When tetragonal Zn2SnS4 in P-42m is calculated with r2SCAN, the absorption edge at α = 10 μm⁻¹ is 3.000 eV, the reflectivity at 589 nm is 20.34 %, the index of refraction at 589 nm is 2.634, the k (589 nm) is 0.143, the index of refraction at 193 nm is 2.300 and the k (193 nm) is 1.802.
We ran vdW-DF2 on rhombohedral NiCdF6 in R-3 and found that its absorption edge at α = 10 μm⁻¹ is 1.677 eV, its reflectivity at 589 nm is 22.80 %, its index of refraction at 589 nm is 2.407, its k (589 nm) is 0.929, its index of refraction at 193 nm is 1.238 and its k (193 nm) is 0.478.
When monoclinic YGa3Al2N6 in P2 is calculated with PBEsol (remark: doubtful: it relaxed to a cell whose proportions differ from the given one's by over 8%), the absorption edge at α = 10 μm⁻¹ is 3.519 eV, the reflectivity at 589 nm is 20.39 %, the index of refraction at 589 nm is 2.646, the k (589 nm) is 0.000, the index of refraction at 193 nm is 2.538 and the k (193 nm) is 1.916.
When Te2SeSO8 in Cm is calculated with TASK, the absorption edge at α = 10 μm⁻¹ is 4.277 eV, the reflectivity at 589 nm is 11.53 %, the index of refraction at 589 nm is 2.029, the k (589 nm) is 0.000, the index of refraction at 193 nm is 1.996 and the k (193 nm) is 1.035.
When tetragonal BeAg2SiSe4 in I-4 is calculated with r2SCAN, the absorption edge at α = 10 μm⁻¹ is 2.828 eV, the reflectivity at 589 nm is 24.89 %, the index of refraction at 589 nm is 2.990, the k (589 nm) is 0.072, the index of refraction at 193 nm is 2.262 and the k (193 nm) is 1.657.
When AlN is calculated with PBEsol, the absorption edge at α = 10 μm⁻¹ is 5.478 eV, the reflectivity at 589 nm is 14.41 %, the index of refraction at 589 nm is 2.224, the k (589 nm) is 0.000, the index of refraction at 193 nm is 3.221 and the k (193 nm) is 0.986. Experimentally, it has a refractive index of 2.15 (infrared).
We ran r2SCAN on HfZr2TiSi4O16 in P-4m2 and found that its absorption edge at α = 10 μm⁻¹ is 3.778 eV, its reflectivity at 589 nm is 12.66 %, its index of refraction at 589 nm is 2.105, its k (589 nm) is 0.000, its index of refraction at 193 nm is 2.322 and its k (193 nm) is 0.581.
When orthorhombic ZrO2 in Pnma is calculated with HSE06, the absorption edge at α = 10 μm⁻¹ is 6.412 eV, the reflectivity at 589 nm is 10.18 %, the index of refraction at 589 nm is 1.937, the k (589 nm) is 0.000, the index of refraction at 193 nm is 2.782 and the k (193 nm) is 0.151. Experimentally, ZrO2 (phase not stated) has a refractive index of 2.19 (average index).
We ran PBEsol on rhombohedral Rh4P4Se3S in R3 and found that its absorption edge at α = 10 μm⁻¹ is 1.709 eV, its reflectivity at 589 nm is 51.88 %, its index of refraction at 589 nm is 5.427, its k (589 nm) is 1.952, its index of refraction at 193 nm is 1.275 and its k (193 nm) is 2.049.
When orthorhombic Ga2GeO5 in Pnnm is calculated with PBEsol, the absorption edge at α = 10 μm⁻¹ is 4.305 eV, the reflectivity at 589 nm is 10.51 %, the index of refraction at 589 nm is 1.960, the k (589 nm) is 0.000, the index of refraction at 193 nm is 2.103 and the k (193 nm) is 0.522.
When an Au dopant on a Si site (site 2 of 4) in triclinic SiO2 in P1 (1/8 substitution) is calculated with TASK, the absorption edge at α = 10 μm⁻¹ is 3.691 eV, the reflectivity at 589 nm is 5.742 %, the index of refraction at 589 nm is 1.629, the k (589 nm) is 0.032, the index of refraction at 193 nm is 1.365 and the k (193 nm) is 0.127.
When monoclinic Cd2TaNbO7 in Cm is calculated with SOGGA11-X, the absorption edge at α = 10 μm⁻¹ is 7.313 eV, the reflectivity at 589 nm is 7.976 %, the index of refraction at 589 nm is 1.787, the k (589 nm) is 0.000, the index of refraction at 193 nm is 2.087 and the k (193 nm) is 0.000.